[HSE06] Ga5AlP3As3 in P3m1 (remark: doubtful: it includes the strain energy of another functional's geometry): formation energy from the elements = -0.5 eV atom⁻¹
[r2SCAN+SOC] KPrS2 in R-3m: net magnetic moment μ = 0.5 μ_B/atom